DFT results

| crystal | symmetry | case | method | remark | calculated smallest direct gap [eV] |
|---|---|---|---|---|---|
| Be3Zn3Se4Te2 | P3m1 | - | HSE06 | - | 1.987 |
| C<sub>12</sub>H<sub>6</sub>N<sub>2</sub>O<sub>2</sub>S | P2<sub>1</sub>/c, no. 14 | at 4 GPa | r2SCAN+D4 | - | 2.222 |
| PbGe<sub>2</sub>SeTe<sub>2</sub> | Immm, no. 71 | - | HSE06 | - | 0.762 |
| Mg<sub>2</sub>SnTe<sub>3</sub> (magnesium tin telluride) | P-3m1, no. 164 | - | HSE06 | doubtful: the gap is so narrow that the bands may be crossed or inverted | 1.343 |